CH3CHCH2 adsorbed on Mo(111) by detailed balance with unit sticking on RPBE//rev-vdW-DF2 (remark: the same calculation in rev-vdW-DF2 missed its lab check on binding energies) => log10 k_des(200 °C) in s⁻¹ 11.8, log10 k_des(300 °C) in s⁻¹ 12.8, log10 k_des(400 °C) in s⁻¹ 13.4